Calculations on Ca2TaO4 in I4/mmm (at 2 GPa) with HSE12 yield a density of states within about 0.2 eV of the Fermi energy of 0.225 states/eV per atom.
With MS2, we obtain for Sr4Cd in Pm-3m a density of states within about 0.2 eV of the Fermi energy of 1.558 states/eV per atom.